Compound, Symmetry, System, Method, Remark, Result
Ga2InAlP3As, Pm, "neutral vacancy on the gallium sublattice (next to 4 P), 32-atom cell", r2SCAN, -, theoretical gap between filled and empty levels 0.000 eV
MoWTe4, P-6m2, "neutral native tungsten interstitial, 24-atom cell", rVV10, -, theoretical gap between filled and empty levels 0.000 eV
Zn2CdMgO4, Amm2, "silver incorporated on the cadmium sublattice, 1 in 4", HSE06@PBE, -, theoretical gap between filled and empty levels 1.270 eV; net spin moment of the cell 1 μB; largest spin moment on one atom 0.296 μB
GeSi3O8, Immm, "silver incorporated on the silicon sublattice (site 1 of 2), 1 in 9", PBE0, -, theoretical gap between filled and empty levels 0.000 eV
Ga3In3As5Sb, Cm, "silicon incorporated on the arsenic sublattice (site 2 of 5), 1 in 15", PBE, -, theoretical gap between filled and empty levels 0.000 eV
PbIn12Sr6As11, P31m, -, HSEsol, "doubtful: the moment doesn't fit the electron count, so bands are partly filled on this k-mesh", theoretical gap between filled and empty levels 0.000 eV; largest spin moment on one atom 0.080 μB
Sc4Y3N7, R3m, "strontium incorporated on the yttrium sublattice (site 3 of 3), 1 in 9", PBE, -, theoretical gap between filled and empty levels 0.000 eV
SiGe5, I-4m2, "neutral vacancy on the silicon sublattice, 30-atom cell", PBE, -, theoretical gap between filled and empty levels 0.000 eV
K5Te3, P-1, "Bi substituting for Te (10-fold site), 1 in 12", PBE, "doubtful: the moment doesn't fit the electron count, so bands are partly filled on this k-mesh", theoretical gap between filled and empty levels 0.000 eV
Pb2Ni3S2, R-3m, "arsenic incorporated on the lead sublattice (8-fold site), 1 in 8", PBEsol, -, theoretical gap between filled and empty levels 0.000 eV
Ga6AsSb5, Pmm2, "indium incorporated on the gallium sublattice (site 1 of 4), 1 in 12", PW91, -, theoretical gap between filled and empty levels 0.000 eV
Ge2InSbSe5, P3m1, -, rev-vdW-DF2, -, theoretical gap between filled and empty levels 0.000 eV